crystal & symmetry & theory & result \\
\hline
HfNTaZr$_2$ & P4/mmm, No. 123 & r2SCAN meta-GGA & states at Fermi level with spin-orbit coupling 0.57 per eV per atom; cohesive energy with spin-orbit coupling 6.64 eV/atom \\
GaMg$_8$Pt$_2$ & C2/m, No. 12 & r2SCAN meta-GGA & states at Fermi level with spin-orbit coupling 0.29 per eV per atom \\
CuMgSn & P6$_3$mc, No. 186 & r2SCAN meta-GGA & states at Fermi level with spin-orbit coupling 0.46 per eV per atom \\
Fe5NiPt4 & Pmmm & r2SCAN meta-GGA & states at Fermi level with spin-orbit coupling 0.60 per eV per atom; cohesive energy with spin-orbit coupling 5.09 eV/atom \\
IrSe$_2$Zr$_6$ & P-62m, No. 189 & r2SCAN meta-GGA & states at Fermi level with spin-orbit coupling 0.51 per eV per atom \\
Co$_2$Ir$_3$Ni & Cmmm, No. 65 & r2SCAN meta-GGA & states at Fermi level with spin-orbit coupling 0.96 per eV per atom; cohesive energy with spin-orbit coupling 5.45 eV/atom \\
O$_6$RuSb$_2$ & P4$_2$/mnm, No. 136 & r2SCAN meta-GGA & states at Fermi level with spin-orbit coupling 0.31 per eV per atom \\
Au$_2$Y$_6$Zn & Immm, No. 71 & r2SCAN meta-GGA & states at Fermi level with spin-orbit coupling 0.82 per eV per atom \\
Au$_5$FePd$_4$ & C2/m, No. 12 & r2SCAN meta-GGA & states at Fermi level with spin-orbit coupling 0.55 per eV per atom \\
AuGeMg$_2$ & P4/mmm, No. 123 & r2SCAN meta-GGA & states at Fermi level with spin-orbit coupling 0.32 per eV per atom \\
Ir$_7$Y$_3$Zn$_2$ & R-3m, No. 166 & r2SCAN meta-GGA & states at Fermi level with spin-orbit coupling 0.59 per eV per atom; cohesive energy with spin-orbit coupling 5.72 eV/atom \\
Ge$_2$SnSr$_2$ & P4/mbm, No. 127 & r2SCAN meta-GGA & states at Fermi level with spin-orbit coupling 0.43 per eV per atom \\
Ba$_5$IS$_4$ & C2/m, No. 12 & r2SCAN+rVV10 & states at Fermi level with spin-orbit coupling 0.26 per eV per atom \\
Ca$_8$CuSn$_2$ & C2/m, No. 12 & r2SCAN meta-GGA & states at Fermi level with spin-orbit coupling 0.48 per eV per atom \\
ZrPt6Al & P4/mmm & r2SCAN meta-GGA & states at Fermi level with spin-orbit coupling 0.49 per eV per atom; cohesive energy with spin-orbit coupling 5.91 eV/atom \\
TaVNiPt & Pmmm & r2SCAN meta-GGA & states at Fermi level with spin-orbit coupling 0.69 per eV per atom; cohesive energy with spin-orbit coupling 5.91 eV/atom \\
As$_4$IrRh$_3$Sr$_2$ & P-4m2, No. 115 & r2SCAN meta-GGA & states at Fermi level with spin-orbit coupling 0.52 per eV per atom \\
BaAuIn & P-6m2 & r2SCAN meta-GGA & states at Fermi level with spin-orbit coupling 0.61 per eV per atom \\
Pt$_6$ScZn & P4/mmm, No. 123 & r2SCAN meta-GGA & states at Fermi level with spin-orbit coupling 0.72 per eV per atom; cohesive energy with spin-orbit coupling 5.27 eV/atom \\
ordered Hf$_{0.25}$Zr$_{0.75}$Zn$_2$ & P3m1, No. 156 & r2SCAN meta-GGA & states at Fermi level with spin-orbit coupling 0.41 per eV per atom; cohesive energy with spin-orbit coupling 3.22 eV/atom \\
PtRh$_9$Ru$_2$ & P4/mmm, No. 123 & r2SCAN meta-GGA & states at Fermi level with spin-orbit coupling 1.11 per eV per atom; cohesive energy with spin-orbit coupling 5.39 eV/atom \\
Ti6TaIr5 & Immm & r2SCAN meta-GGA & states at Fermi level with spin-orbit coupling 0.47 per eV per atom; cohesive energy with spin-orbit coupling 6.44 eV/atom \\
Pt$_4$U$_3$ & R-3, No. 148 & r2SCAN meta-GGA & states at Fermi level with spin-orbit coupling 1.41 per eV per atom \\
Fe2Co3Pt2 & C2/m & r2SCAN meta-GGA & states at Fermi level with spin-orbit coupling 0.54 per eV per atom; cohesive energy with spin-orbit coupling 4.89 eV/atom \\
Ba$_2$Sb$_2$Y & Ibam, No. 72 & r2SCAN+rVV10 & states at Fermi level with spin-orbit coupling 0.40 per eV per atom \\
Sc3IrGa3Si2 & P-62m & r2SCAN meta-GGA & states at Fermi level with spin-orbit coupling 0.24 per eV per atom \\
Ru$_3$TaTi$_2$ & P4/mmm, No. 123 & r2SCAN meta-GGA & states at Fermi level with spin-orbit coupling 0.42 per eV per atom; cohesive energy with spin-orbit coupling 6.55 eV/atom \\
Au$_6$Ge$_3$La$_2$ & P-62m, No. 189 & r2SCAN meta-GGA & states at Fermi level with spin-orbit coupling 0.43 per eV per atom \\
As$_2$LaPt$_2$ & I4/mmm, No. 139 & r2SCAN meta-GGA & states at Fermi level with spin-orbit coupling 0.45 per eV per atom \\
CsRhNpS3 & P21/m & r2SCAN+rVV10 & states at Fermi level with spin-orbit coupling 0.43 per eV per atom \\
EuIn2Sn & P4/mmm & r2SCAN meta-GGA & states at Fermi level with spin-orbit coupling 0.62 per eV per atom \\
BFeW & P-62m, No. 189 & r2SCAN meta-GGA & states at Fermi level with spin-orbit coupling 0.35 per eV per atom; cohesive energy with spin-orbit coupling 6.40 eV/atom \\